Ba₉V₂O₈(PO₄)₄ (space group P-3m1, #164) / r²SCAN / electronic contribution to the dielectric constant from r2SCAN: 3.31
ThZnPN (space group P4/nmm, #129) / r²SCAN / electronic contribution to the dielectric constant from r2SCAN: 10.48